DFT results

1. rhombohedral BiAlO3 (space group R3c), neutral Al vacancy, 40-atom cell: hybrid DFT (HSE06) (remark: doubtful: differences from other cells or methods may come from unequal k-meshes, smearings or other settings) net spin moment of the cell 1 μB, largest spin moment on one atom 0.082 μB